Computed values

NaPd3H2 (Cmmm), r2SCAN-optimized geometry with lattice parameters c < a < b / PBEsol / ρ₀λ product along a (constant mean free path approximation): 22.9 ×10⁻¹⁶ Ω m² / resistivity–mean free path product for transport along b, constant-λ approximation: 16.2 ×10⁻¹⁶ Ω m² / ρ₀λ product along c (constant mean free path approximation): 10.1 ×10⁻¹⁶ Ω m² / ρ_0λ from the directionally averaged conductivity in the constant-mean-free-path approximation: 14.7 ×10⁻¹⁶ Ω m²
Pd2In3 (P-3m1), r2SCAN structure / PBEsol / ρ₀λ product along a (constant mean free path approximation): 13.1 ×10⁻¹⁶ Ω m² / ρ₀λ product along c (constant mean free path approximation): 19.4 ×10⁻¹⁶ Ω m² / ρ_0λ from the directionally averaged conductivity in the constant-mean-free-path approximation: 14.7 ×10⁻¹⁶ Ω m²
Li2AuTl (F-43m), cell and coordinates from the r²SCAN meta-GGA / r²SCAN (remark: the lattice has imaginary phonons at 295 K in one or more functionals) / product of bulk resistivity and electron mean free path, ρ₀λ, for constant mean free path: 10.7 ×10⁻¹⁶ Ω m²
Lu3Cu4Ge4 (Immm), structure optimized with r2SCAN, axes chosen so that c > b > a / LAK / ρ₀λ product along a (constant mean free path approximation): 21.8 ×10⁻¹⁶ Ω m² / resistivity–mean free path product for transport along b, constant-λ approximation: 31.1 ×10⁻¹⁶ Ω m² / ρ₀λ product along c (constant mean free path approximation): 44.3 ×10⁻¹⁶ Ω m² / ρ_0λ from the directionally averaged conductivity in the constant-mean-free-path approximation: 29.8 ×10⁻¹⁶ Ω m²
shandite-type Ni3Sn2S2, cell and coordinates from the r²SCAN meta-GGA / LAK / ρ₀λ product along a (constant mean free path approximation): 15.7 ×10⁻¹⁶ Ω m² / ρ₀λ product along c (constant mean free path approximation): 30.6 ×10⁻¹⁶ Ω m² / ρ_0λ from the directionally averaged conductivity in the constant-mean-free-path approximation: 18.7 ×10⁻¹⁶ Ω m²
La4Sb3 (I-43d), r2SCAN structure / LAK (remark: without dispersion, so weakly bound layers or chains may lie too far apart) / product of bulk resistivity and electron mean free path, ρ₀λ, for constant mean free path: 25.6 ×10⁻¹⁶ Ω m²
Nb7P4 (C2/m), relaxed using the r2SCAN functional, b the shortest axis and a the longest / PBEsol / ρ_0λ from the directionally averaged conductivity in the constant-mean-free-path approximation: 21.6 ×10⁻¹⁶ Ω m²
AuCu3-type YSn3 (Pm-3m), r2SCAN structure / HSE06 / product of bulk resistivity and electron mean free path, ρ₀λ, for constant mean free path: 9.12 ×10⁻¹⁶ Ω m²
BaHg2Tl2 (P42/mnm), cell and coordinates from the r²SCAN meta-GGA / r2SCAN + spin-orbit coupling / ρ₀λ product along a (constant mean free path approximation): 49.6 ×10⁻¹⁶ Ω m² / ρ₀λ product along c (constant mean free path approximation): 24.4 ×10⁻¹⁶ Ω m² / ρ_0λ from the directionally averaged conductivity in the constant-mean-free-path approximation: 36.9 ×10⁻¹⁶ Ω m²
YAu2Si2 (I4/mmm) / LAK (remark: not checked against measurements) / ρ₀λ product along a (constant mean free path approximation): 18.4 ×10⁻¹⁶ Ω m² / ρ₀λ product along c (constant mean free path approximation): 16.2 ×10⁻¹⁶ Ω m² / directionally averaged resistivity–mean free path product, constant-λ approximation: 17.6 ×10⁻¹⁶ Ω m²
HfRhGe (Pnma), structure optimized with r2SCAN, axes chosen so that c > a > b / PBEsol / ρ₀λ product along a (constant mean free path approximation): 22.2 ×10⁻¹⁶ Ω m² / resistivity–mean free path product for transport along b, constant-λ approximation: 15.6 ×10⁻¹⁶ Ω m² / ρ₀λ product along c (constant mean free path approximation): 13.7 ×10⁻¹⁶ Ω m² / ρ_0λ from the directionally averaged conductivity in the constant-mean-free-path approximation: 16.5 ×10⁻¹⁶ Ω m²
MoP (P-6m2), r2SCAN structure / HSE06 / ρ₀λ product along a (constant mean free path approximation): 13.3 ×10⁻¹⁶ Ω m² / ρ₀λ product along c (constant mean free path approximation): 9.70 ×10⁻¹⁶ Ω m² / ρ_0λ from the directionally averaged conductivity in the constant-mean-free-path approximation: 11.8 ×10⁻¹⁶ Ω m²